NiSb2Sm (001) in P4/nmm, tetragonal
functional: RPBE
remark: on the Sm side of (001), nearest to Ni and Sm
RPBE energy of CO fragments coadsorbed on neighboring sites: 0.24 eV